Simulation summary

PbZr3O7 (space group P21/m), (101) surface, ending in O over PbZr, from the bulk band edges / HSE06 / E_vac − E_CBM: 1.94 eV
PbLiKS2 (space group C2/m) / r2SCAN+rVV10 / ionisation energy of the monolayer: 4.75 eV / monolayer electron affinity χ: 2.13 eV / single-layer thickness (outermost atoms, center to center): 5.89 Å / interlayer spacing in the crystal: 7.33 Å / shortest interlayer contact: 3.51 Å
ZnSrO2 (space group Pnma), vacancy on the O sublattice (V_O), site 4c at 0.05 0.25 0.74 / DD-RSH-CAM (remark: further charges may be stable) / ZPL energy for hole capture by the +1 charge state: 3.29 eV / E_rel (h⁺ capture at q = +1): 1.20 eV / average phonon energy for hole capture in charge state +1: 44 meV / lower bound on the HR factor for hole capture at charge +1: 27.0 / classical activation barrier to radiationless hole capture at a centre of charge +1: 0.90 eV / emission peak energy for radiative hole capture in charge state +1: 2.08 eV
IrSb2 (space group P2_1/c), vacancy on the Ir sublattice (V_Ir), in the growth that favours it most / r2SCAN with HSE06 band edges / defect formation energy ΔHD,q (q = +1, EF = EV): 2.33 eV / defect formation energy ΔHD,q (q = 0, EF = EV): 2.65 eV / defect formation energy ΔHD,q (q = -1, EF = EV): 3.12 eV
YbHgSn (space group P63mc), (0001) surface, ending in Yb over Hg and, on the other side, ending in Sn over Hg / r2SCAN / mean surface energy γ: 0.94 J/m² / mean tensile surface stress averaged over in-plane directions: 0.3 N/m
ZnV2O6 (space group Pbcn), Nd on Zn's site / r2SCAN with HSE06 band edges (remark: 4f levels left out) / ε(0/1+) − Ev: 2.87 eV / donor ionization energy (0/1+): 0.64 eV
cubic SnBaO3 (space group Pm-3m), Sb on the Sn site (Sb_Sn) / r2SCAN with HSE06 band edges (remark: further charges may be stable; Its formation energy is below zero at every Fermi level, so either the crystal takes up this defect in bulk, or a competing phase that would limit it isn't listed) / ε(0/1+) − Ev: 2.50 eV / donor ionization energy (0/1+): 0.01 eV
BaCu6Ge2S8 (space group Pbcm), Sb on Ge's site, site 4c at 0.01 0.25 0 / r2SCAN with HSE06 band edges / 0–0 transition energy for electron capture starting from charge state +1: 1.06 eV / Franck-Condon shift dFC for capture of an electron by a center of charge +1: 0.41 eV / mean phonon energy ħω for electron capture at q = +1: 27 meV / classical nonradiative multiphonon (NMP) barrier for electron capture in charge state +1: 0.26 eV / photoluminescence peak energy for radiative recombination of a conduction-band electron with the defect in charge state +1: 0.65 eV / photoluminescence linewidth at 300 K for recombination of a conduction-band electron with the defect in charge state +1: 0.36 eV
YSi3 (space group I4/mmm), neutral vacancy on the Si sublattice (V_Si), site 16m at 0.19 0.19 0.39, Si-rich / r2SCAN / formation energy: 0.14 eV
Co3Mn (space group P-6m2), (0001) slab, top layer Co, then Mn and, on the other side, top layer Co, then Co and Mn / r2SCAN / mean surface energy γ: 2.10 J/m² / mean tensile surface stress averaged over in-plane directions: 2.1 N/m
Bi4Cu3La3 (space group I-43d), Mg on the Cu site (Mg_Cu), in the growth that favours it most / r2SCAN+rVV10 with HSE06 band edges / formation energy with the Fermi level at midgap: 1.16 eV
InAsSe3 (space group C2/m), Sn on the As site (Sn_As) / r2SCAN+rVV10 with HSE06 band edges (remark: further charges may be stable) / ε(1−/1+) − Ev: 0.41 eV / Ec − ε(1−/1+): 0.47 eV
liberite (BeLi2SiO4), (011) slab, top layer half a layer of Li, then LiO, from the bulk band edges / r2SCAN / E_vac − E_CBM: -0.41 eV
alpha-MnAs (space group P6_3/mmc) / r2SCAN / computed bandgap energy: 0.00 eV [lab value: band gap = 0 eV (metallic, no gap)]
Sn7Ir3 (space group Im-3m), (211) slab, top layer half a layer of Sn, then 2 Sn / r2SCAN / vacuum work function: 4.29 eV
CrBr2 (space group C2/m), (20-1) surface, ending in Br over Cr, from the bulk band edges / HSE06 / E_vac − E_CBM: 3.34 eV
FeSb2O6 (space group P42/mnm), (001) surface, ending in SbO2 over SbO2 / r2SCAN / vacuum work function: 5.60 eV
SnAg2Sr2 (space group C2/c), (110) slab, top layer half a layer of Sr, then Ag / r2SCAN / surface energy: 0.72 J/m²
Ge2SeS (space group P2_1/m), neutral vacancy on the Ge sublattice (V_Ge), site 2e at 0.36 0.25 0.88, Ge-rich / r2SCAN+rVV10 / formation energy: 1.30 eV
chalcopyrite SnMgP2, vacancy on the Sn sublattice (V_Sn) / r2SCAN with HSE06 band edges (remark: further charges may be stable) / number of unpaired electrons in the +2 charge state: 0.00 / number of unpaired electrons in the +1 charge state: 1 / number of unpaired electrons in the 0 charge state: 0.00 / number of unpaired electrons in the -2 charge state: 0.00
WCaBa2N4 (space group Fddd), (001) slab, top layer Ba, then Ca / r2SCAN / Ba surface-atom displacement along the outward normal, referenced to the slab center: -0.40 Å
paratellurite (TeO2), (001) slab, top layer O, then Te, from the bulk band edges / r2SCAN / E_vac − E_CBM: 2.76 eV
C8H6CdCl2N4 (space group Cmcm) / r2SCAN+rVV10 / convex hull distance ΔE_hull: 308 meV/atom / cohesive energy (E_coh): 4.79 eV atom⁻¹ / D_calc: 2.26 g/cc
DyPS4 (space group I4_1/acd), Cl on the S site (Cl_S), site 32g at 0.09 0.11 0.0 / r2SCAN with HSE06 band edges (remark: further charges may be stable) / ZPL energy for hole capture by the -1 charge state: 1.81 eV / E_rel (h⁺ capture at q = -1): 0.75 eV / average phonon energy for hole capture in charge state -1: 29 meV / lower bound on the HR factor for hole capture at charge -1: 26.2 / classical activation barrier to radiationless hole capture at a centre of charge -1: 0.37 eV / emission peak energy for radiative hole capture in charge state -1: 1.06 eV